RhPt2Sn in P4/mmm, +1.2% uniaxial strain along [110]; r2SCAN; volume per atom 16 Å³ per atom
Ba2SrO3 in Cmcm; r2SCAN+D3(BJ); volume per atom 19 Å³ per atom